First-principles data

GGA-PBEsol predicts that a P_Te center (next to 4 Cd) in Cd3HgSTe3 (P3m1) (P doping level: 8.33%) has an a of 4.435 angstrom, a c of 14.62 angstrom, an average bond length at the dopant site (4 nearest neighbors) of 2.486 angstrom and a volume change per atom of -2.269 %. SevenNet-l3i5+D3(BJ) (machine-learned potential) predicts that HfSn2SSe5 (Cm) has a volume per atom of 25.0 Å3/atom. GGA-PBEsol gives ordered Zr0.5Ti0.5O2(0 1 0) surface (Pc) (14.9 Å thick layer) an IP of 7.17 eV. PET-MAD-S 1.6 (machine-learned potential) predicts that a neutral W_Nb center (next to 6 S) in Nb2W2S7Se (P3m1) (36-site supercell, all Δμ = 0 relative to the elemental phases) (remark: doubtful: it includes the strain energy of another functional's geometry) has a formation energy of 0.64 eV. MACE-MPA-0 (machine-learned potential) predicts that InSc2AlO6 (Cm) has a volume per atom of 12.7 Å3/atom. DFT-LDA gives a neutral Ga_i center in InGaPAs (R3m) (+1.5% biaxial epitaxial strain on (0001) (ordered-phase indexing), 28-atom simulation cell, elemental phases as reference) a formation energy of 2.13 eV. GGA-PBE predicts that a C_N center (next to 2 Ge and 2 Hf) in Hf3Ge3N8 (Imm2) (C doping level: 12.5%) has a calculated occupied-unoccupied gap of 0.000 eV. GGA-PBE gives Cd3SeTe2(11-20) surface (P3m1) (4.5 Å thick layer) a calculated band gap of 2.21 eV. GGA-PBE predicts that a neutral Si_Ta center (site 1 of 3) in TaSiC2 (P3m1) (36-atom simulation cell) has an average DOS within approximately ±0.4 eV of the Fermi level of 0.335 states/eV per atom. PET-MAD-S 1.6 (machine-learned potential) predicts that Sn2GeSi21 (Cmm2) has a volume per atom of 22.5 Å3/atom. PBEsol+D3(BJ)-ATM+SOC gives a sheet of 3R-WS2 (R3m) (2 layers) an electron band mass of 0.57 m0. GGA-PBE gives the (0001) surface of beta-Si3N4 (P63/m) (7.3 Å film) a surface energy per unit area of 2.65 J/m^2. When Si3N4 (phase not stated) is measured, the mean surface energy is 1.8 J/m² (clean powder). PBEsol+D3(BJ) predicts that a two-dimensional crystal of 2H-tin(IV) sulfide (P-3m1) (1 layer thick) has a cleaving energy of 0.51 J/m^2. GGA-PBE predicts that InGaAlAs3(1 0 0) surface (Imm2) (4.2 Å thick layer) has a surface energy per unit area of 0.45 J/m^2. GGA-PBE predicts that Cu2AlGaS4 (I-4) has a formation enthalpy of -0.70 eV per atom. r²SCAN gives a C_N center (next to 6 Nb) in Nb3VN4 (P-6m2) (C doping level: 6.25%) an average DOS within approximately ±0.4 eV of the Fermi level of 0.289 states/eV per atom.